Simulation summary

Formula; Symmetry; Case; Theory; Remark; Result
NiAs-type scandium monotelluride; -; (10-10) plane strained biaxially by -0.5%; PBEsol; -; "R(589 nm) 29.02 %; real refractive index (589 nm) 2.238; optical extinction coefficient at a wavelength of 589 nm 1.458; real refractive index (193 nm) 1.746; optical extinction coefficient at a wavelength of 193 nm 2.273"
Ge3S4Se2; -; atomically thin sheet; r2SCAN; doubtful: the gap is so narrow that the bands may be inverted; effective mass of electrons 0.28 m₀
HfMoN2; P-6m2; at 12 GPa; PBEsol; -; volume 10 Å³/atom
AuSi; No. 194; -; PET-OMat-S (machine-learned potential); -; "Hill-averaged shear modulus G_H 8.64 GPa; E_VRH 25.21 GPa; elastic constant C11 115.5 GPa; elastic constant C12 92.49 GPa; elastic constant C13 91.23 GPa; elastic constant C33 155.3 GPa"
TiFe4In; No. 216; -; r2SCAN; doubtful; B_0 122 GPa
RbMgSb; No. 129; -; DD-r2SCANH; -; calculated VBM–CBM gap 2.1 eV
PtRuCu2Al6; No. 156; -; vdW-DF-cx; -; DOS near E_F (about ±0.2 eV) 0.258 states/eV per atom
Co2MnGa; No. 123; P4/mmm-ordered, unlike-pair fraction 67%; PET-OMat-S (machine-learned potential); -; B_0 179 GPa
LiTaO3; Cmmm; -; LDA; -; hole conductivity effective mass (directional harmonic mean) 2.028 m₀
KInBa2Br6; No. 146; -; BLYP; -; hole conductivity effective mass (directional harmonic mean) 6.088 m₀
Ti2NbCo6Ni3; No. 160; -; SevenNet-l3i5 (machine-learned potential); -; B_0 182 GPa
Pt2Al; No. 51; -; MEAM (force field); -; volume 14 Å³/atom